{"compound": "paratellurite (tellurium(IV) oxide)", "system": "Pt_{Te}", "method": "r2SCAN", "remark": "this charge state isn't settled", "nearest-neighbor Pt-O distance (charge state -1) [angstrom]": 1.97, "magnitude of the Pt displacement from its lattice site for defect charge -1 [angstrom]": 0.46, "nearest-neighbor Pt-O distance (charge state -2) [angstrom]": 2.04, "magnitude of the Pt displacement from its lattice site for defect charge -2 [angstrom]": 0.62, "nearest-neighbor Pt-O distance (charge state -4) [angstrom]": 2.07, "magnitude of the Pt displacement from its lattice site for defect charge -4 [angstrom]": 0.29}
{"compound": "HfZrO4", "space_group": "P21", "system": "Pt on Hf's site, an ordered alloy", "method": "r2SCAN", "nearest-neighbor Pt-O distance (charge state -4) [angstrom]": 2.02, "magnitude of the Pt displacement from its lattice site for defect charge -4 [angstrom]": 1.26}
{"compound": "tetragonal lead(II) titanate", "system": "Pt_{Pb}", "method": "r2SCAN", "nearest-neighbor Pt-O distance (charge state +2) [angstrom]": 1.91, "magnitude of the Pt displacement from its lattice site for defect charge +2 [angstrom]": 0.70, "nearest-neighbor Pt-O distance (charge state +1) [angstrom]": 1.93, "magnitude of the Pt displacement from its lattice site for defect charge +1 [angstrom]": 1.33, "nearest-neighbor Pt-O distance (charge state 0) [angstrom]": 2.01, "magnitude of the Pt displacement from its lattice site for defect charge 0 [angstrom]": 1.49}